AlH(CH3)2F + IrF5 → Ir(CH3)F5 + AlH(CH3)F reaction with all species adsorbed on Al/Ir-terminated IrAl(110) | RPBE//rev-vdW-DF2 (remark: this method puts whole depositions too far uphill; a bond is so stretched that an adsorbate may be little more than its pieces) | reaction energy for separately adsorbed reactants and products: 0.38 eV
amorphous Al2O3 surface bearing 7.2 OH groups per nm², reaction CF3COOH → C2O2F3* + H*, in-plane cell area 1.11 nm² | HSE06-D3(BJ)//r2SCAN+rVV10 (remark: not checked against measurements; one patch of a glass that a learned potential made; the slab has a lower form) | energy change from isolated reactants to adsorbed products, surface annealed: -1.75 eV